First-principles data

Al substituting for Si at the (112)[1-10] symmetric tilt grain boundary in C11b MoSi2 (1.22 solute atoms per nm²) was studied in RPBE (remark: not checked against measurements), where its segregation energy from the same sort of site in bulk MoSi2 (negative if bound) at the most stable site equals -0.09 eV.